{"compound": "tetragonal MoAs", "space_group": "No. 109", "method": "DFT (LDA)", "crystallographic density Dx [g cm⁻³]": 9.043, "⟨dNN⟩ [angstrom]": 2.525, "cell length a [angstrom]": 3.312, "c-axis lattice parameter [angstrom]": 11.44, "Mo-site bond length averaged over the 6 nearest neighbours [angstrom]": 2.528}
{"compound": "Ir3Ge7", "space_group": "Im-3m", "system": "-0.5% uniaxial strain along [001]", "method": "PET-MAD-S 1.6 (machine-learned potential)", "mean atomic volume [Å3/atom]": 16.5}